{"formula": "cubic CdPd7", "sg": "Fm-3m, #225", "case": "+2.4% uniaxial strain along [110]", "xc": "MACE-MPA-0 (machine-learned potential)", "lowest optical-branch frequency at the BZ center (negative for an imaginary mode) [1/cm]": 76.32}
{"formula": "rhombohedral Co3GeLa2", "sg": "R-3m, #166", "xc": "DFT-PBEsol", "lowest optical-branch frequency at the BZ center (negative for an imaginary mode) [1/cm]": 47.29}
{"formula": "Ba2IrCu", "sg": "R3m", "case": "at 0.5 GPa", "xc": "DFT-PBEsol", "lowest optical-branch frequency at the BZ center (negative for an imaginary mode) [1/cm]": 59.21}
{"formula": "tetragonal AlNi2Pt", "sg": "I-4m2, #119", "xc": "DFT-PBEsol", "lowest optical-branch frequency at the BZ center (negative for an imaginary mode) [1/cm]": 139.6}